When FeCo4Zn2Sn (P4/mmm) is calculated with DFT-r2SCAN, the density of states within about 0.2 eV of the Fermi energy is 0.812 states/eV per atom, the DOS spin polarization near E_F is -53.21 % and the largest atomic spin magnetic moment is 3.022 Bohr magnetons.
When C₁₁H₂₄Cl₆In₂Te₂ (P1̄) is calculated with rVV10, the harmonic average of the effective mass of holes over crystal directions is 3.149 m₀.
We ran DFT-r2SCAN on ZnNi₅ (Cmmm) (+3% [100] uniaxial strain, lateral dimensions fixed) and found that its density of states within about 0.2 eV of the Fermi energy is 0.981 states/eV per atom, its DOS spin polarization near E_F is -61.86 % and its largest atomic spin magnetic moment is 0.586 Bohr magnetons.
When Ag₃GeS₄ (Pmn2₁) is calculated with r²SCAN-L (remark: doubtful: it includes the strain energy of another functional's geometry), the ΔH_f is -0.23 eV per atom.